Simulation summary

compound & case & method & remark & change in adsorption energy relative to the clean surface (positive = weaker binding) [eV] \\
\hline
adsorbed Rh(C$_{2}$H$_{4}$)$_{2}$(acac) on rhodium (211) carrying 4.5 Si adatoms/nm² & 1.78 nm² cell, acac: acetylacetonate & RPBE//rev-vdW-DF2 & the same calculation in rev-vdW-DF2 missed its lab check on clean surfaces; it binds differently on the clean surface & 0.13 \\
MoCp(CO)2(NO) adsorbed on Mo(321) precovered with 10.8 H per nm² & simulation cell of 1.67 nm² in the surface plane & r²SCAN+rVV10//rev-vdW-DF2 & the same calculation in rev-vdW-DF2 missed its lab check on clean surfaces; an adsorbed state may be short-lived; it may split as it lands & 1.77 \\